Crystal & Symmetry & Case & Functional & Remark & Result \\
\hline
tetragonal Zr$_6$RuRh & I4/mmm & - & PBEsol & without LO-TO splitting & highest zone-center phonon 205 cm⁻¹ \\
monoclinic C$_4$H$_9$NO$_4$Se & Pc & (001) in-plane biaxial strain of +0.8% & r²SCAN+D3(BJ) & - & longest distance from H to its first shell of neighbours 1.092 Å; strain normal to the (001) plane -0.836 % \\
tetragonal FeCu$_7$ & I4/mmm & - & r2SCAN & - & density of states within about 0.2 eV of the Fermi level 0.359 states/eV per atom; spin polarisation near the Fermi level -30.82 %; largest spin moment on one atom 3.226 μB \\
rorisite (CaFCl) & P4/nmm & (001) in-plane biaxial strain of +2.4% & PET-OMAD-S (machine-learned potential) & - & energy relative to the unstrained cell 4.547 meV/atom; mean in-plane stress, positive in tension 1.802 GPa \\